Formula, Space group, Functional, Remark, Energy of formation [eV per atom], experiment
CdAl4O7, C2/c, DFT-LDA, -, -3.03, -
HfAg₂Cl₆, "R-3, no. 148", GGA-PBEsol, -, -1.24, -
Na₂Cs₂SeTe, "P4mm, no. 99", LAK, -, -1.23, -
PbSnGe₃Si₃, "Pm, no. 6", PET-OMAD-S (machine-learned potential), -, 0.15, -
Al₂Pt₅Sc, "I4/mmm, no. 139", HSE06 hybrid DFT, -, -1.27, -
MgGePAs, "I2₁2₁2₁, no. 24", vdW-DF2, -, -0.38, -
KRbTe₅, "Cm, no. 8", r2SCAN meta-GGA, -, -0.64, -
SnTaHf₂, "Cmcm, no. 63", MACE-MPA-0 (machine-learned potential), -, -0.20, -
SnInI₃, "C2/m, no. 12", r2SCAN meta-GGA, -, -0.66, -
GaIn₂P₃, "Cmc2₁, no. 36", r2SCAN meta-GGA, doubtful: two programs disagree under PBEsol, -0.40, -
Nb6InBi, Pm-3, MACE-MPA-0 (machine-learned potential), -, -0.02, -
NiRhMo₆, "Pm-3, no. 200", MACE-MPA-0 (machine-learned potential), -, 0.00, -
Ir₆NbTi, "P4/mmm, no. 123", GGA-PBEsol, -, -0.68, -
InBr₃, "C2/m, no. 12", r2SCAN+D4, -, -1.22, formation enthalpy = -429 kJ/mol (298 K)
Pd₂LaSi, "R-3m, no. 166", DFT-LDA, -, -0.85, -
AgSbTe₂, "Pnma, no. 62", MACE-MPA-0+D3(BJ) (machine-learned potential), -, -0.02, "AgSbTe2 (Fm-3m): formation enthalpy = -0.115 eV/atom (298 K, EMF)"
CS₂, "Pa-3, no. 205", DFT-LDA, -, 0.35, -
Sn₅SSe₂Te₂, "R3m, no. 160", DFT-LDA, -, -0.33, -
CuV₅, "Cmmm, no. 65", r2SCAN+D3(BJ)-ATM, -, 0.07, -
In6PBi4Sb, P3m1, HSE06 hybrid DFT, doubtful: it includes the strain energy of another functional's geometry, -0.08, -
Ba₄Si₂SeS₇, "P1, no. 1", GAM, -, -1.46, -
Zn₄SSeTe₂, "P3m1, no. 156", r2SCAN+SOC, -, -0.68, -
Al₂AsPSe₆Te₂, "P1, no. 1", vdW-DF-cx, doubtful: it includes the strain energy of another functional's geometry, -0.23, -
Sn₂Pb₂S₃Se, "Cm, no. 8", HSE06 hybrid DFT, -, -0.46, -
SrAs₂Se₄, "P1, no. 1", AM05, doubtful: it includes the strain energy of another functional's geometry, -0.59, -
Pd₄CoFeTa₂, "Cmmm, no. 65", r2SCAN meta-GGA, -, -0.27, -
Ag₃Sc₂, "I4/mmm, no. 139", r2SCAN+D3(BJ)-ATM, -, -0.27, -
TiW3S6Te2, P3m1, rVV10, -, -0.71, -
AgNiCaSi₂, "I-4m2, no. 119", GGA-PBEsol, -, -0.43, -
Ni₂CoCr, "P4/mmm, no. 123", GGA-PBEsol, doubtful, 0.02, -
Mg2Cd5Te7, Imm2, PET-OMat-S (machine-learned potential), -, -0.58, -
CuTaO3, C2/m, GGA-PBEsol, -, -2.10, -